Calculated properties

According to r²SCANh, an arsenic-on-phosphorus substitution (As_P) in In3N2P (space group Cc) (1 in 6) has a calculated largest gap near EF of 0.240 eV and a calculated E_gap (HOMO-LUMO) of 0.240 eV. According to HSE06, SrS3 (100) (space group P-421m) (16.6 Å film) has a mean NN distance of 2.305 Å, a film thickness t from the outermost nuclear positions of 16.04 Å and a minimum interatomic distance of 2.047 Å. According to LDA, the (110) surface of CuInSn (space group F-43m) (4.5 Å film) has an E_vac − EF of 4.32 eV. At the GGA-PBEsol level, the (11-20) surface of CoPt2Ni2 (space group R3m) (5.3 Å film) shows a γ_surf of 2.33 J/m². At the r²SCAN+D3(BJ)-ATM level, ZrSnS4 (space group C2/m) shows a calculated largest gap near EF of 1.340 eV and a calculated E_gap (HOMO-LUMO) of 1.340 eV. At the r²SCAN+SOC level, neutral antisite potassium on the silver sublattice (K_Ag) in VAgK2S4 (space group C2/c) (32-atom cell, from the pure elements) (remark: doubtful: it includes the strain energy of another functional's geometry) shows a formation energy of -1.30 eV. At the HSE06 level, SnAl4La2Si3 (space group Amm2) shows an E_form of -0.35 eV atom⁻¹. According to r²SCAN, a copper-on-manganese substitution (Cu_Mn) in Hg3MnSe4 (space group P-43m) (1 in 4) has a length of lattice vector a of 6.073 Å, an average distance from the dopant site to its 4 nearest neighbors of 2.402 Å and a per-atom volume change ΔV/V0 of -1.656 %.